[PET-OMat-S (machine-learned potential)] A15 Nb₃Rh: incompressibility = 200 GPa
[PET-OMAD-S (machine-learned potential)] SrY₂Se₄ in P2/m, no. 10: incompressibility = 41 GPa
[MACE-MPA-0 (machine-learned potential)] LaTeSe₂O in P4/nmm, no. 129: incompressibility = 63 GPa
[PET-MAD-S 1.6+D3(BJ) (machine-learned potential)] TeAsI in C2/m, no. 12: incompressibility = 20 GPa
[PET-MAD-S 1.6 (machine-learned potential)] BaSiF₆ in R3̄, no. 148: incompressibility = 28 GPa
[PET-OMAD-S (machine-learned potential)] V₂C in I4/mcm, no. 140: incompressibility = 274 GPa
[MACE-MPA-0+D3(BJ) (machine-learned potential)] CdHgZn4Se6 in P3m1: incompressibility = 59 GPa
[PET-OMAD-S (machine-learned potential)] B₂AsSb in R3m, no. 160, lattice parameters set to B₂PSb values: incompressibility = 154 GPa
[DFT-r2SCAN] Mg₄La₄BiAs₃O₂ in Amm2, no. 38, lattice parameters set to Mg₄La₄BiSb₃O₂ values: incompressibility = 49 GPa
[MACE-MPA-0 (machine-learned potential)] CuGa₂PS₂ in I4̄m2, no. 119: incompressibility = 72 GPa
[MACE-MPA-0 (machine-learned potential)] Ga₆O in R3̄m, no. 166: incompressibility = 41 GPa
[PET-OMat-S (machine-learned potential)] PuPd in Pnma, no. 62: incompressibility = 72 GPa